At the DFT (PBEsol) level, tetragonal MnFe₂Pd₄Ni₅ (P4mm, No. 99) (biaxially strained by -2.4% in the (110) plane) shows a D(E) averaged from about 0.4 eV below to about 0.4 eV above EF of 0.852 states/eV per atom, a spin polarisation in the vicinity of the Fermi level of -39.64 %, a largest atomic spin magnetic moment of 3.451 Bohr magnetons and a mean in-plane stress σ∥ (positive = tensile) of -9.239 GPa.
At the r2SCAN meta-GGA level, Hf3CN2 (P6322) shows a D(E) averaged from about 0.4 eV below to about 0.4 eV above EF of 0.251 states/eV per atom.
At the DFT (PBE) level, monoclinic Al₈C₃Si₃ (Cm, No. 8) (biaxially strained by -1% in the (001) plane) shows a D(E) averaged from about 0.4 eV below to about 0.4 eV above EF of 0.192 states/eV per atom and a mean in-plane stress σ∥ (positive = tensile) of -1.938 GPa.
According to rev-vdW-DF2, HfZrN2 (C2/m) (C2/m order) has a D(E) averaged from about 0.4 eV below to about 0.4 eV above EF of 0.314 states/eV per atom.
At the r2SCAN meta-GGA level, monoclinic In₃Cu₅O₄ (Cm, No. 8) (6 GPa) (remark: doubtful) shows a D(E) averaged from about 0.4 eV below to about 0.4 eV above EF of 0.164 states/eV per atom.
According to GFN1-xTB (tight binding), trigonal TaSi₇C₈ (P3m1, No. 156) has a D(E) averaged from about 0.4 eV below to about 0.4 eV above EF of 0.153 states/eV per atom.
At the DFT (PBEsol) level, inverse trirutile Cr2WO6 (P42/mnm) (spins ferromagnetic) shows a D(E) averaged from about 0.4 eV below to about 0.4 eV above EF of 0.225 states/eV per atom, a spin polarisation in the vicinity of the Fermi level of 52.82 % and a largest atomic spin magnetic moment of 2.701 Bohr magnetons. Measurements on Cr2WO6 (P42/mnm) find an ordered moment of 2.14 μB (for Cr, 4.2 K).
According to DFT (PBEsol), orthorhombic W₂SO₉ (Cmmm, No. 65) (remark: doubtful) has a D(E) averaged from about 0.4 eV below to about 0.4 eV above EF of 0.145 states/eV per atom.
At the DFT (PBEsol) level, rhombohedral Co₃PtPd₈Ni₄ (R3m, No. 160) shows a D(E) averaged from about 0.4 eV below to about 0.4 eV above EF of 1.340 states/eV per atom, a spin polarisation in the vicinity of the Fermi level of -54.05 % and a largest atomic spin magnetic moment of 1.995 Bohr magnetons.
According to TPSS, orthorhombic FeGeSi (Fmmm, No. 69) (biaxially strained by +3% in the (001) plane) has a D(E) averaged from about 0.4 eV below to about 0.4 eV above EF of 0.417 states/eV per atom and a largest atomic spin magnetic moment of 1.252 Bohr magnetons.
At the DFT (PBE) level, orthorhombic PtSi (Pnma, No. 62) shows a D(E) averaged from about 0.4 eV below to about 0.4 eV above EF of 0.243 states/eV per atom.
According to DFT (PBE), orthorhombic ZrTi₇N₄ (Amm2, No. 38) (-3% axial strain along [001] at fixed cross-section) has a D(E) averaged from about 0.4 eV below to about 0.4 eV above EF of 0.520 states/eV per atom, an energy difference ΔE with respect to the unstrained lattice of 15.21 meV/atom and a uniaxial stress (+ tensile, − compressive) of -13.15 GPa.
According to PBE+D3, orthorhombic InHgO (Cmme, No. 67) has a D(E) averaged from about 0.4 eV below to about 0.4 eV above EF of 0.354 states/eV per atom and a maximum phonon frequency at Γ (simulation cell) of 444.3 1/cm.
At the DFT-LDA level, trigonal Ta₃NbAl₈ (P3m1, No. 156) shows a D(E) averaged from about 0.4 eV below to about 0.4 eV above EF of 0.557 states/eV per atom.
According to DFT-LDA, monoclinic MnRhSb₆ (C2/m, No. 12) (in the MnCoSb₆ lattice) has a D(E) averaged from about 0.4 eV below to about 0.4 eV above EF of 0.491 states/eV per atom, a spin polarisation in the vicinity of the Fermi level of -68.80 % and a largest atomic spin magnetic moment of 1.866 Bohr magnetons.
According to DFT (PBEsol), orthorhombic MgCdW₂O₆ (Pmn2₁, No. 31) (-3.6% biaxial strain in (010), no Poisson relaxation) (remark: doubtful: the average over energy may be far from the value at the Fermi level itself, and can even change the other way) has a D(E) averaged from about 0.4 eV below to about 0.4 eV above EF of 0.339 states/eV per atom.
At the DFT (PBE) level, monoclinic Hf₂Ti₃Mo₃N₈ (Pm, No. 6) (5 GPa) shows a D(E) averaged from about 0.4 eV below to about 0.4 eV above EF of 0.373 states/eV per atom.
At the vdW-DF-C09 level, trigonal Sn₂Re₂S₇Se (P3m1, No. 156) (biaxially strained by -1% in the (0001) plane) shows a D(E) averaged from about 0.4 eV below to about 0.4 eV above EF of 0.379 states/eV per atom.
According to vdW-DF2, SnIn (C2/m) (remark: doubtful: the k-mesh, or the interpolation on it, may be too coarse) has a D(E) averaged from about 0.4 eV below to about 0.4 eV above EF of 0.581 states/eV per atom.
At the DFT (PBE) level, AgCu4As3S4 (Pm) (at 2 GPa) shows a D(E) averaged from about 0.4 eV below to about 0.4 eV above EF of 0.310 states/eV per atom.
According to rSCAN, tetragonal Ba₂Ti₂Fe₂As₄O (I4/mmm, No. 139) (remark: doubtful) has a D(E) averaged from about 0.4 eV below to about 0.4 eV above EF of 0.613 states/eV per atom.
At the DFT (PBE) level, rhombohedral CaZnFe₄O₈ (R3m, No. 160) ([1-100] axis strained uniaxially by -1.5%) (remark: doubtful: the cells may differ in a second way, such as a distortion that only some of them made, so their differences needn't come from the stated change) shows a D(E) averaged from about 0.4 eV below to about 0.4 eV above EF of 0.458 states/eV per atom, a spin polarisation in the vicinity of the Fermi level of -23.83 %, a largest atomic spin magnetic moment of 3.645 Bohr magnetons, an energy difference ΔE with respect to the unstrained lattice of 0.220 meV/atom and a uniaxial stress (+ tensile, − compressive) of -1.408 GPa.
According to DFT (PBEsol), CsW2O6 (Fd-3m) (-1% biaxial strain in the (001) plane) (remark: doubtful) has a D(E) averaged from about 0.4 eV below to about 0.4 eV above EF of 0.502 states/eV per atom.
At the LDA+U level, cubic NdGa₃ (Pm-3m, No. 221) shows a D(E) averaged from about 0.4 eV below to about 0.4 eV above EF of 0.381 states/eV per atom and a largest atomic spin magnetic moment of 2.986 Bohr magnetons.
At the DFT (PBE) level, Li2SrTa2S7 (I4/mmm) (at 4 GPa) (remark: doubtful: the average over energy may be far from the value at the Fermi level itself, and can even change the other way) shows a D(E) averaged from about 0.4 eV below to about 0.4 eV above EF of 0.143 states/eV per atom.
According to DFT (PBE), monoclinic Ag₅NiSn₂ (Pm, No. 6) (biaxially strained by +3.6% in the (100) plane) has a D(E) averaged from about 0.4 eV below to about 0.4 eV above EF of 0.401 states/eV per atom.
According to DFT (PBEsol), orthorhombic NbV₃O₈ (Cmmm, No. 65) ([001]–[010] shear strain: +3.38%) has a D(E) averaged from about 0.4 eV below to about 0.4 eV above EF of 0.446 states/eV per atom, a spin polarisation in the vicinity of the Fermi level of 80.99 %, a largest atomic spin magnetic moment of 1.018 Bohr magnetons, an energy difference ΔE with respect to the unstrained lattice of 4.631 meV/atom and a shear stress of 4.293 GPa.
According to BLYP, orthorhombic Ru₃RhCo₂Al₆ (Cmmm, No. 65) (biaxially strained by +1.6% in the (001) plane) has a D(E) averaged from about 0.4 eV below to about 0.4 eV above EF of 0.585 states/eV per atom.
According to GFN1-xTB (tight binding), orthorhombic Mo₃ReS₈ (Imm2, No. 44) (+1.5% axial strain along [100] at fixed cross-section) (remark: doubtful: it relaxed to a cell whose proportions differ from the given one's by over 8%) has a D(E) averaged from about 0.4 eV below to about 0.4 eV above EF of 0.227 states/eV per atom, an energy difference ΔE with respect to the unstrained lattice of 1.666 meV/atom and a uniaxial stress (+ tensile, − compressive) of 1.944 GPa.
According to DFT (PBE), rhombohedral RuCo₄Si₁₀ (R-3m, No. 166) ([0001] axis strained uniaxially by +3%) has a D(E) averaged from about 0.4 eV below to about 0.4 eV above EF of 0.364 states/eV per atom, an energy difference ΔE with respect to the unstrained lattice of 6.432 meV/atom and a uniaxial stress (+ tensile, − compressive) of 5.567 GPa.
According to DFT (PBE), monoclinic MoReS₃Se (Pm, No. 6) (+3% biaxial strain in (001), no Poisson relaxation) has a D(E) averaged from about 0.4 eV below to about 0.4 eV above EF of 0.457 states/eV per atom.
According to r2SCAN meta-GGA, monoclinic Ta₃Nb₄VN₈ (Cm, No. 8) (biaxially strained by +1.2% in the (001) plane) has a D(E) averaged from about 0.4 eV below to about 0.4 eV above EF of 0.101 states/eV per atom, an energy difference ΔE with respect to the unstrained lattice of 7.334 meV/atom and a mean in-plane stress σ∥ (positive = tensile) of 8.828 GPa.